Computed values

According to PBEsol, YSc2In2N5 (R-3m) (+2% uniaxial strain along [1-100]) has a theoretical smallest direct gap of 1.713 eV.
According to LAK, aluminum orthoniobate (P-4m2) (remark: doubtful) has a CBM effective mass of 0.83 m₀.
According to PBEsol, RuRh (P3m1) (on the lattice of RuCo) has a ⟨d_NN⟩ of 2.507 Å and an average distance from the Rh site to its 12 nearest neighbors of 2.571 Å.
At the optB88-vdW level, AlB2As3 (P-6m2) (at 8 GPa) shows a theoretical electronic band gap of 0.0 eV.